C₆H₄ClNO (P2₁, #4) (under biaxial strain of +1% in the (100) plane) was studied in mTASK (remark: doubtful), where its electron band mass equals 5.05 mₑ.